{"formula": "ZrSiS", "sg": "P4/nmm", "case": "-1% biaxial strain in the (110) plane", "xc": "PET-OMat-S+D3(BJ) (machine-learned potential)", "E(ε) − E(0) [meV/atom]": 3.365, "direction-averaged in-plane stress σip (positive for tension) [GPa]": -3.373}
{"formula": "Ag5Cu3", "sg": "#38", "case": "uniaxial [010] strain of +1.6%, laterally clamped", "xc": "r2SCAN meta-GGA", "remark": "doubtful", "E(ε) − E(0) [meV/atom]": 1.876}
{"formula": "Co4CuSe8", "sg": "#216", "case": "-1.2% uniaxial strain parallel to [001]", "xc": "PET-OMat-S (machine-learned potential)", "E(ε) − E(0) [meV/atom]": 0.336, "uniaxial stress (tension positive) [GPa]": -0.516}
{"formula": "Hg2MgSTe2", "sg": "#119", "case": "biaxial ε∥ = -1%, (110) plane", "xc": "r2SCAN meta-GGA", "E(ε) − E(0) [meV/atom]": 0.789, "direction-averaged in-plane stress σip (positive for tension) [GPa]": -0.384}
{"formula": "CoPd3", "sg": "#194", "case": "biaxial ε∥ = +0.75%, (0001) plane", "xc": "MEAM (force field)", "E(ε) − E(0) [meV/atom]": 2.138, "direction-averaged in-plane stress σip (positive for tension) [GPa]": 3.264}
{"formula": "AgCuGeS3", "sg": "#8", "case": "-2.25% biaxial strain in (001), no Poisson relaxation", "xc": "SevenNet-l3i5 (machine-learned potential)", "E(ε) − E(0) [meV/atom]": 9.170, "direction-averaged in-plane stress σip (positive for tension) [GPa]": -3.317}
{"formula": "Mo2ReS4Se2", "sg": "#8", "case": "biaxial ε∥ = +1.5%, (001) plane", "xc": "rev-vdW-DF2", "E(ε) − E(0) [meV/atom]": 2.092, "direction-averaged in-plane stress σip (positive for tension) [GPa]": 1.213}
{"formula": "AgCuMn4Pt2", "sg": "#21", "case": "biaxial ε∥ = +1%, (001) plane", "xc": "PET-OMat-S (machine-learned potential)", "E(ε) − E(0) [meV/atom]": 2.063, "direction-averaged in-plane stress σip (positive for tension) [GPa]": 2.236}
{"formula": "InAlAs2", "sg": "P3m1", "case": "-2% biaxial strain in the (11-20) plane", "xc": "r2SCAN meta-GGA", "E(ε) − E(0) [meV/atom]": 8.464, "direction-averaged in-plane stress σip (positive for tension) [GPa]": -2.666}
{"formula": "ε-Ti2N", "sg": "P42/mnm", "case": "+2.4% biaxial strain in the (100) plane", "xc": "GFN1-xTB (tight binding)", "E(ε) − E(0) [meV/atom]": -80.17, "direction-averaged in-plane stress σip (positive for tension) [GPa]": 0.328}
{"formula": "Au2Ba3P4Zn2", "sg": "#164", "case": "biaxial ε∥ = -2%, (0001) plane", "xc": "r2SCAN meta-GGA", "remark": "doubtful", "E(ε) − E(0) [meV/atom]": 8.618}
{"formula": "Br2H2Se2TiZr", "sg": "#160", "case": "-2.25% biaxial strain in (0001), no Poisson relaxation", "xc": "r²SCAN+D3(BJ)", "E(ε) − E(0) [meV/atom]": 12.47, "direction-averaged in-plane stress σip (positive for tension) [GPa]": -5.117}
{"formula": "Cu2S4SnZn", "sg": "#40", "case": "+0.8% uniaxial strain parallel to [100]", "xc": "PET-OMat-S (machine-learned potential)", "E(ε) − E(0) [meV/atom]": 0.240, "uniaxial stress (tension positive) [GPa]": 0.473}
{"formula": "delafossite CuGaO2", "case": "+3.38% shear, axes [1-100] and [0001]", "xc": "r2SCAN meta-GGA", "E(ε) − E(0) [meV/atom]": 1.218, "shear stress σs [GPa]": 1.038}
{"formula": "As4Ni2Pd2TiZr2", "sg": "#6", "case": "biaxial ε∥ = -3%, (001) plane", "xc": "PET-OMat-S+D3(BJ) (machine-learned potential)", "E(ε) − E(0) [meV/atom]": 23.71, "direction-averaged in-plane stress σip (positive for tension) [GPa]": -8.126}
{"formula": "BiRhSe", "sg": "#198", "case": "biaxial ε∥ = +1%, (111) plane", "xc": "SevenNet-l3i5 (machine-learned potential)", "E(ε) − E(0) [meV/atom]": 1.718, "direction-averaged in-plane stress σip (positive for tension) [GPa]": 1.252}